bixbyite In2O3 in Ia-3, #206, In vacancy defect neighboring Sn at the In position, on In bonded to 6 O at 2.18 Å on average and In bonded to 6 O at 2.19 Å on average, magnetization 1 μB per cell at charge +1 and 0 μB per cell at charge 0 | HSE06 (remark: one charge is never the lowest (negative U); a lower electronic state was found; such energies were too low in their lab check) | E_abs for electron photoemission to the conduction band from q = 0 (vertical): 2.13 eV
oxidative attack of HO2⁻ on the Si–Si bond of the Si(OH)3–Si(SiH3)3 cluster model of Si in water, stepwise oxidative pathway, 1 M etchant, 3 added explicit waters | r2SCAN-D4/SMD//B3LYP-D4 (remark: this method missed its lab check; the change with temperature is unreliable) | log10 of the per-bond transition state theory rate in s⁻¹ at 80 °C in 1 M etchant: 6.0
clean In0.5Ga0.5As(110) surface, etch step *Ga + *AsH2 + HF(g) → *Ga-F + AsH3(g) (HF turning AsH2 into AsH3, with its F going to Ga; once the site has reacted with 2 HF), supercell cross-section 1.46 nm² | r2SCAN+rVV10 (remark: the alloy is an ordered stand-in; the saddle covers only a later part of the step) | ZPE correction to the activation energy from the adsorbed state: -0.13 eV | ZPE(TS) − ZPE(separated reactants): -0.05 eV
hexagonal B2 Hf1 in P6/mmm, #191, Be diffusion via vacancies, substitutional on the Hf site, paired with V_Hf | r2SCAN (remark: not checked against measurements; may not be converged with the cell's size) | solute–vacancy binding energy (positive = attractive): 0.23 eV
cubic Al1 Ga3 P4 in P-43m, #215, Li at the Ga position, ordered alloy, elemental reference states for all atomic chemical potentials | HSE06 (remark: not checked against measurements) | energy of defect formation with the Fermi level at the gap centre: 1.32 eV | favored charge state for the Fermi level at the gap center: -2 e | formation energy at the VBM for charge state 0: 2.65 eV | formation energy at the VBM for charge state -1: 2.93 eV | formation energy at the VBM for charge state -2: 3.61 eV
anatase TiO2 (I41/amd) with Ce on 6.25% of the Ti sites (1.8×10²¹ cm⁻³), periodic array of neutral dopants, at the undoped r2SCAN lattice, no spin-orbit coupling | HSE06 on r2SCAN geometries (remark: not checked against measurements) | mean energy of the Ce f level in the conduction band (above the valence band edge): 4.62 eV | bottom of the Ce f level in the conduction band (above the valence band edge): 4.45 eV | top of the Ce f level in the conduction band (above the valence band edge): 4.95 eV | filling of the Ce f level in the conduction band: 0.0 % | share on Ce of the Ce f level in the conduction band: 59 %
gas-phase conversion of Ti(CH3O)2F2 to Ti(CH3O)3F via protonolysis by CH3OH with release of HF | transition-state theory with Eckart tunneling on PBE0-D3(BJ)//ωB97X-D3(BJ) (remark: the same calculation in ωB97M-V missed its lab check on rates) | log₁₀ of the rate coefficient in cm³ molecule⁻¹ s⁻¹ at 100 °C in the high-pressure limit: -17.9 | log₁₀ of the rate coefficient in cm³ molecule⁻¹ s⁻¹ at 200 °C in the high-pressure limit: -17.3 | log₁₀ of the rate coefficient in cm³ molecule⁻¹ s⁻¹ at 300 °C in the high-pressure limit: -16.8 | log₁₀ of the rate coefficient in cm³ molecule⁻¹ s⁻¹ at 400 °C in the high-pressure limit: -16.5
near-interfacial H_i defect in the SiO2-on-4H-SiC(1-100) structure, 1.7 Å inside a-SiO2 from interface 1, O coordination number 1 (q = +1) and 1 (q = -1) | HSE06 (remark: one site in one model; its rebonding leaves an atom further out short of a bond; involves a charge that breaks a bond of the interface's own; the H stays a proton, with its electrons on the stack's own atoms; this method missed its lab check) | 0/-1 CTL referenced to the VBM of amorphous SiO2: 4.15 eV | conduction band minimum of amorphous SiO2 minus the (0/-1) charge transition level: 3.32 eV
cubic Au in Fm-3m, #225, interstitial F (F_i) diffusion | PBEsol on rescaled r2SCAN geometries (remark: not checked against measurements) | 3D migration energy barrier Em without zero-point correction: 0.39 eV | activation energy for three-dimensional migration including r2SCAN zero-point energy: 0.38 eV
Hf2Si2O5N2 glass, reaction Si-N + HBr → Si-Br + H-N of one molecule with one Si-N bond, at one 1.75 Å bond picked for a low transition state and as typical, with the attacked Si bonded to 2 O and 2 N, and the leaving N to 3 Si at angles of 110° and 120° to the bond | PBE0-D3(BJ) on r2SCAN+rVV10 geometries (remark: a learned potential made the glass) | computed Eg(Γ) before the molecule arrives: 4.96 eV | computed Γ-point band gap of the supercell in the pre-reaction complex: 4.93 eV
Pt(CO)* → Pt* + CO* step on a PtSi(011) surface (b < a < c) terminated by Si and precovered with 15.8 Si atoms per nm², cell cross-section 1.58 nm^2 | rev-vdW-DF2 (remark: this method missed its lab check on clean surfaces' barriers; the search may have missed a lower arrangement of the layer) | ETS(covered) − ETS(clean), both relative to the gas phase: -0.95 eV
interstitial hydrogen near the interface of amorphous SiO2 on (010) β-Ga2O3, 0.0 Å into the β-Ga2O3 from interface 2, bonded to 1 O at charge +1, bonded to 1 Ga at charge -1 | r2SCAN (remark: one site in one model; shallow levels aren't counted) | stable charge across the gap of β-Ga2O3: 1 e
a-InGaO (In:Ga = 1:1), Ga atom (neighbours O at 1.84 and 1.92 Å; H at 1.63 Å; nearest metal In at 2.88 Å; 1.63 Å from the defect) with the most spin in its sphere at an O vacancy holding one H (charge 0; as H on metal; the missing O was bonded to 3 In and 1 Ga; nearest metals Ga at 1.7 Å, In at 2.2 Å, In at 2.7 Å, In at 2.8 Å and Ga at 3.5 Å) | r2SCAN (remark: not checked against measurements; a learned potential made the glass; this method's Ga and In couplings were 30 to 70% too small in two measured radicals; the isotropic part lacks core polarization; this form is never the stable one in HSE06) | a_iso for ⁶⁹Ga: 2178 MHz | ⁶⁹Ga principal HFCC (smallest in magnitude): 2098 MHz | intermediate-magnitude principal value of the ⁶⁹Ga hyperfine tensor: 2105 MHz | gallium-69 principal hyperfine parameter A of largest magnitude: 2330 MHz
β-Si3N4(0001) with 6.0 NH2 and 6.0 NH per nm², reaction N-H* + SiMe2Cl2 → N-SiMe2Cl* + HCl (first ligand exchange), 1.50 nm² cell | r2SCAN+rVV10 (remark: other bonds change too) | zero-point energy correction to the reaction energy (separated reactants to separated products): -0.12 eV
gaseous V(OiPr)3, name: triisopropoxovanadium | G0W0@ωB97X-D3(BJ)//ωB97X-D3(BJ) (remark: not checked against measurements) | ionization energy of occupied level 1, counted from the highest, degenerate levels grouped: 7.6 eV | ionization energy of occupied level 2, counted from the highest, degenerate levels grouped: 8.1 eV | ionization energy of occupied level 3, counted from the highest, degenerate levels grouped: 9.5 eV | ionization energy of occupied level 4, counted from the highest, degenerate levels grouped: 10.1 eV | ionization energy of occupied level 5, counted from the highest, degenerate levels grouped: 10.4 eV | ionization energy of occupied level 6, counted from the highest, degenerate levels grouped: 10.6 eV
amorphous SiO2 with one OH group to six Si (modelled as Si36O75H6), reaction Si-O + CH3OH → Si-OCH3 + H-O of one molecule with one Si-O bond, at one 1.61 Å bond picked as typical, with the attacked Si bonded to 4 O, and the leaving O to 2 Si at an angle of 156° to the bond, at the transition state | r2SCAN+rVV10 (remark: the glass is a bond-switching model) | imaginary normal-mode frequency with the remainder of the glass matrix immobilized: 589 cm^-1 | r(Si_attacked–O_leaving): 2.02 Å | separation between the Si under attack and the incoming molecule's O: 1.77 Å | O(molecule)–H(transferred) distance: 1.17 Å | separation between the departing oxygen and the hydrogen being transferred: 1.23 Å
vapor-phase oxidative addition (OA) step RhCl3 + H2S → RhH(SH)Cl3 | ωB97M-V//ωB97X-D3(BJ) | κ_Eck (highest-energy TS, triplet channel, 100 °C): 1.5 | κ_Eck (highest-energy TS, triplet channel, 200 °C): 1.3 | κ_Eck (highest-energy TS, triplet channel, 300 °C): 1.2 | κ_Eck (highest-energy TS, triplet channel, 400 °C): 1.1
anatase-phase TiO2 with 2 Ga substituted for Ti and 1 O atom removed in a cell of 24 formula units, lowest-energy configuration found, relaxed to zero stress, space group P2/m, parent anatase axes with a ≤ b | PBEsol (remark: not checked against measurements; an anion lies between two sites, so this means little; its symmetry isn't settled; includes local shifts around the defects) | ionic polarization calculated from formal charges: 0.0 μC/cm2
tetragonal GeO2, vanadium in an interstitial position, in the lowest-lying minimum on its diffusion path | HSE06 (remark: the supercell may bias an open shell's anisotropy; not checked against measurements) | P_min (q = +3, EF at VBM), lowest principal value of the elastic dipole tensor Pij (P > 0 for expansion): 13.3 eV | intermediate principal double-force moment of the defect (elastic dipole, positive = expansive), charge +3, Fermi level at the top of the valence band: 27.0 eV | highest elastic dipole principal value for the defect with charge +3, Fermi level at the top of the valence band (expansion positive): 42.2 eV
baddeleyite-type HfO2, Ta at the Hf position neighboring Ba at the Hf position, net spin moment: 1 μB for charge 0, 0 μB for charge -1, metastable defect configuration for charge -1 | HISS (remark: one charge is never the lowest (negative U); such values missed their lab check) | vertical optical emission energy, conduction band to defect, charge 0 before capture: 2.93 eV | E_abs for electron photoemission to the conduction band from q = -1 (vertical): 6.12 eV
short-circuited TiN(111)/Hf0.5Zr0.5O2(001)/TiN(111) capacitor with a polar Pca2_1 film and Ti-terminated electrodes, 8 cation planes thick, ordered alloy, rock-salt TiN strained to fit the film, abrupt single-domain model, polarization counted from cubic fluorite, with Y in place of all the outermost cations and 1/2 O removed for each outermost cation at its top interface, polarized toward the top interface, planes counted from the interface that the polarization points away from | r2SCAN+rVV10 (remark: not checked against measurements) | Bader charge averaged over the cations in cation plane 7: 2.65 e | Bader charge averaged over the cations in cation plane 8: 1.91 e
a-InGaO (In:Ga = 2:1), O atom (bonded to 1 In and 2 Ga; 3.83 Å from the defect) at interstitial H (charge -1; as a hydroxyl; nearest metals Ga at 2.4 Å, In at 2.5 Å, In at 2.6 Å, In at 2.6 Å and In at 2.9 Å) | r2SCAN (remark: such values missed their lab check; a learned potential made the glass; it may ionize in a larger cell; metals trap two of the electrons, and in HSE06 such forms are almost never as stable as charge +1) | electric quadrupole coupling constant C_Q of the O-17 nucleus: 4.91 MHz | electric-field-gradient (EFG) asymmetry η: 0.38
Si, C in an interstitial position neighboring Bi on a lattice site, lowest-energy configuration for each charge state | HSE06 | P_min (q = +1, EF at VBM), lowest principal value of the elastic dipole tensor Pij (P > 0 for expansion): 5.9 eV | intermediate principal double-force moment of the defect (elastic dipole, positive = expansive), charge +1, Fermi level at the top of the valence band: 13.7 eV | highest elastic dipole principal value for the defect with charge +1, Fermi level at the top of the valence band (expansion positive): 24.9 eV
reaction Ir(PF3)* → Ir* + PF3* on Si-terminated IrSi(011) (axes b < a < c) precovered with 10.2 P per nm², cell cross-section 1.57 nm^2 | harmonic transition-state theory on RPBE//rev-vdW-DF2 (remark: the surface itself rearranges; the layer rearranges into a higher form than its reference, and a lower one may exist; an adsorbed state may be short-lived) | log10 of the backward rate constant in site⁻¹ s⁻¹ at 300 °C and unit coverages: 13.1
AlH(CH3)2* dissociation to Al(CH3)2* and H* on the Al/Rh-terminated RhAl(110) surface at a preadsorbed Al coverage of 15.8 nm⁻², cell cross-section 1.01 nm^2 | rev-vdW-DF2 (remark: this method puts whole depositions too far uphill; the surface itself rearranges) | reaction energy with each species adsorbed separately: 0.23 eV
amorphous In-Ga-Zn-O (In:Ga:Zn = 2:1:2), O atom (bonded to 2 In and 2 Zn; 3.87 Å from the defect) at an O vacancy (charge +2; the missing O was bonded to 2 In, 1 Ga and 1 Zn; nearest metals Zn at 2.0 Å, Ga at 2.5 Å, In at 2.6 Å, In at 2.7 Å and Ga at 2.8 Å) | r2SCAN (remark: not checked against measurements; a learned potential made the glass; without the cell's charged background, about 0.2 eV higher per unit of positive charge; with the core hole its sign may differ) | initial-state chemical shift of the O 1s binding energy from its mean in the defect-free film: -0.27 eV | O 1s binding energy shift without final-state effects, relative to the same atom in the absence of the defect: -0.01 eV
bare (010) surface of NiSi (space group Pnma, b < a and b < c), N atom (in C3H10NSi; bonded to H and Si, and to Si of the surface) of reacted SiMe3(NHSiMe3) (split into C3H9Si (on Si) and C3H10NSi (on Si)), adsorbed at an areal density of 0.44/nm² | PBEsol ΔSCF on r2SCAN+rVV10 geometries (remark: its lab check passed, but had no case like this; the thin slab distorts; the surface is metastable, as it has a lower form; other products may be lower) | BE(N 1s) relative to the Fermi edge with single-line experimental calibration: 397.34 eV
α-quartz SiO2(0001) with a geminal silanol density of 9.7 nm⁻², Ti atom (bonded to 4 F, and to 2 O of the surface) of intact adsorbed TiF4, adsorbed at an areal density of 0.70/nm² | r2SCAN+rVV10 | min. Ti-F bond distance: 1.75 Å | maximum Ti–F bond length: 1.85 Å | shortest Ti–O_surf bond distance: 2.22 Å | longest Ti–O(surf) bond length: 2.26 Å | perpendicular height above the outermost heavy atom of the adsorbate-free substrate: 1.6 Å
CH3CHI adsorbed on Ir(111) with an I precoverage of 4.8 nm⁻², cell cross-section 1.03 nm^2 | RPBE//rev-vdW-DF2 (remark: the same calculation in rev-vdW-DF2 missed its lab check on clean surfaces; an adsorbed state may be short-lived) | energy of formation from CH4(g), HI(g) and H2(g): 3.01 eV
loss of one F atom from adsorbed RuF5 to the Ru(0001) surface, leaving RuF4* and F*, at a fluorine precoverage of 11.8 atoms per nm², cell cross-section 1.02 nm^2 | harmonic transition-state theory on optB88-vdW//rev-vdW-DF2 (remark: the same calculation in rev-vdW-DF2 missed its lab check on clean surfaces' barriers; the barrier may be too high, as the path starts above the reactants' lowest state; may be too fast, as any rise to the separated fragments isn't counted) | log10(reaction probability per collision from the gas) at 300 °C, site blocking by the layer ignored: -10.2
cubic Y2O3, O self-interstitial neighboring Zr at the Y position, charge +1, on the Y site with 6 O at 2.25 to 2.33 Å, atom: Zr with 7 O at 2.12 to 2.22 Å, part of the defect | r2SCAN | QTAIM atomic charge of Zr in the ground state: 2.61 e
[As(C3H2O4)(OH)2]⁻ anion in water, seesaw, singlet, ligand bound by 2 carboxyl O; ligand, in any protonation state: malonate | B3LYP-D4/C-PCM with no outer waters | shortest As–O(carboxyl) bond length: 1.928 Å | maximum As–O(carboxyl) bond distance: 2.542 Å | shortest As–OH bond length: 1.804 Å | longest As–OH bond length: 1.812 Å